Simulation summary

transition-state theory on r2SCAN+rVV10 run on methylated a-SiO₂ (SiOCH model) with 2.8 Si-CH₃ and 1.4 OH per nm², reaction O-H* + WF6 → O-WF5* + HF, in-plane cell area 1.45 nm², pressure of the gas 10 Pa (remark: this method missed its lab check on sticking probabilities; one patch of a glass that a learned potential made; the slab may have a lower form) finished: base-10 logarithm of the per-site net rate in s⁻¹ at 150 °C, assuming no competing reactions = -4.3, base-10 logarithm of the per-site net rate in s⁻¹ at 250 °C, assuming no competing reactions = -3.6, base-10 logarithm of the per-site net rate in s⁻¹ at 350 °C, assuming no competing reactions = -3.1, base-10 logarithm of the per-site net rate in s⁻¹ at 450 °C, assuming no competing reactions = -2.7